Calculated properties

[r²SCAN+rVV10] fluorinated bixbyite In₂O₃(111), F areal density 3.4 × 10¹⁴ cm⁻², top In atom (originally bonded to 3 O and 3 F) carrying 3 Br (the surface has 3 F fewer), A = 1.78 nm² per surface cell (remark: a state may be metastable): Bader charge on In = 1.79 e, total ligand charge from Bader analysis = -1.62 e, outward shift of the In atom = 0.08 Å, shortest bond length between the In atom and the surface = 2.10 Å, CN of In to the surface (remaining bonds, excluding ligands) = 3
[r²SCAN+rVV10] InF₃ (011̄2) surface, top In atom (originally bonded to 6 F) carrying 1 HCOO (the surface has 1 F fewer), A = 1.17 nm² per surface cell: Bader charge on In = 2.22 e, total ligand charge from Bader analysis = -0.65 e, outward shift of the In atom = 0.05 Å, shortest bond length between the In atom and the surface = 2.06 Å, CN of In to the surface (remaining bonds, excluding ligands) = 5
[r²SCAN+rVV10] H-covered AlN(0001)-2×2 with N adatoms, neutral In atom on Al's site, lateral cell size 1.00 nm² (remark: charges from the smooth valence density): Bader charge of the In atom (in the top atomic layer (a covered site)) = 1.34 e, Bader charge of the In atom (in the top atomic layer (a site that bears an adatom)) = 1.50 e, Bader charge of the In atom (in the third atomic layer) = 1.50 e, Bader charge of the In atom (in the fifth atomic layer) = 1.52 e
[r²SCAN+rVV10] clean GaN(000-1)-2×2 with Ga adatoms, neutral In atom on Ga's site, 1.05 nm² cell: Bader charge of the In atom (in an adatom's place) = 1.24 e, Bader charge of the In atom (in the second atomic layer) = 1.66 e, Bader charge of the In atom (in the fourth atomic layer) = 1.58 e, Bader charge of the In atom (in the sixth atomic layer) = 1.58 e